BAs in F-43m, under [211] uniaxial tensile stress; r2SCAN meta-GGA; shortest B–As bond length at peak stress among bonds present in the unstrained crystal: 2.06 angstrom; d_max(B–As) at peak stress over pairs that are neighbors at zero strain: 2.41 angstrom